* ordered Ga0.25Al0.75P (space group No. 215), Si_Ga defect, ordered compound, μi set to the pure elements: r2SCAN with HSE06 band edges (remark: not checked against measurements) formation energy ΔEf with the Fermi level at the center of the bandgap 0.66 eV, most stable charge state with the Fermi level at midgap 1 e